First-principles data

InZn (space group Fd-3m) by PBEsol+SOC (remark: doubtful) => mean carrier speed at the Fermi energy 12.56 10⁵ m/s
SrH2CaO2BrCl (space group Cm), on the lattice of SrH2PbO2BrCl by evGW0@r²SCAN => calculated E$_{gap}$ 7.38 eV
Cu$_{3}$Zn (space group P4/mmm) by PBEsol => ρλ figure of merit for basal-plane transport 6.887 10⁻¹⁶ Ω m², (ρλ)_c 7.548 10⁻¹⁶ Ω m²
ordered Hf$_{0.5}$Zr$_{0.5}$ZnCuAl (space group P-4m2) by HSE12s => calculated E$_{gap}$ 0.00 eV
GeHfO$_{7}$SiSn (space group P1) by MACE-MPA-0 (machine-learned potential) => Debye temperature from elastic constants 428.8 K
Ca$_{2}$N$_{3}$V (space group C2/c) by r²SCAN+D3(BJ)-ATM => formation energy from the elements -1.28 eV/atom
Ca3CdO4 (space group Pmmm) by r²SCAN (remark: without LO-TO splitting) => highest-frequency Γ mode without LO–TO splitting 466 cm-1
HfOSe (space group P4/nmm) by r²SCAN (remark: without LO-TO splitting) => highest-frequency Γ mode without LO–TO splitting 563 cm-1
PbCd2ZnSe4 (space group Pm) by PBEsol => transverse sound velocity v$_{t}$ of the polycrystalline aggregate 1.253 km s⁻¹, Debye temperature from elastic constants 139.1 K
O$_{4}$SSb$_{4}$Te (space group Cmmm) by PBEsol => DOS within ~0.2 eV of E$_{F}$ 0.093 states/eV per atom
wurtzite-derived Mg$_{2}$N$_{3}$P, +2% (100) biaxial strain, out-of-plane dimension fixed by PBEsol (remark: without LO-TO splitting) => highest-frequency Γ mode without LO–TO splitting 957 cm-1
Ba$_{2}$GaO$_{6}$Sb (space group Fm-3m) by r²SCAN => electron band mass 0.17 m_e